[r2SCAN+rVV10] freestanding HfO₂ membrane with (110) faces and 8 cation layers, derived from the tetragonal P42/nmc polymorph, indexed on a 3.6 × 3.6 × 5.2 Å cell, bare (remark: not checked against measurements; it may have no barrier to the lower form; only metastable; the k-mesh can miss a band edge): ionization potential (IP) at the face with the higher vacuum level = 7.54 eV, ionisation energy I measured to the lower of the slab's two vacuum levels = 7.46 eV, χ (face with higher E_vac) = 3.44 eV, electron affinity relative to the lower of the film's two vacuum levels = 3.36 eV
[r2SCAN+rVV10] a free-standing (01-11) film of 6 cation layers cut from hexagonal (P-3m1) La2O3, indexed on a 3.9 × 3.9 × 6.1 Å cell, 2×1 cell, with 3 × (O replaced by 2 F) on each face per 55 Å² cell (remark: the same calculation in HSE06 missed its lab check; the k-mesh can miss a band edge): depth of the bulk valence band maximum below the average of the two surface vacuum levels = 6.54 eV
[one-shot HSE06 on r2SCAN+rVV10 orbitals and geometries] a free-standing (001) film of 6 cation layers cut from tetragonal (P42/nmc) Hf0.5Zr0.5O2, indexed on a 3.6 × 3.6 × 5.2 Å cell, Hf and Zr in alternate planes, with 2 × (O replaced by 2 F) on each face per 26 Å² cell (remark: this method missed its lab check; it may have no barrier to the lower form; only metastable; the k-mesh can miss a band edge): depth of the bulk valence band maximum below the average of the two surface vacuum levels = 9.43 eV
[r2SCAN+rVV10] a free-standing (011) film of 12 cation layers cut from polar orthorhombic (Pca21) ZrO2, polar axis c, bare (remark: the same calculation in HSE06 missed its lab check; it may have no barrier to the lower form; only metastable; the k-mesh can miss a band edge): bulk-referenced ionization potential of the positively polarized surface = 5.32 eV, ionisation energy from the bulk band edge (polarisation's negative face) = 7.63 eV